First-principles data

According to DFT (r2SCAN), CaIrSn2 [Cmcm] has a density of 8.77 g/cm³, an energy above competing phases of -47 meV/atom, a cohesive energy of 4.56 eV/atom and a states at Fermi level of 0.35 per eV per atom.

According to DFT (r2SCAN), Ti2Mo2C3 [C2/m] has a density of 6.76 g/cm³, an energy above competing phases of 35 meV/atom and a states at Fermi level of 0.35 per eV per atom.

According to r²SCAN+U, Li3V(PO4)2 [C2/m] has a density of 3.22 g/cm³ and an energy above competing phases of 18 meV/atom.

According to DFT (PBEsol), La4Ga6O15 [Ima2] has a density of 6.02 g/cm³ and an energy above competing phases of 18 meV/atom.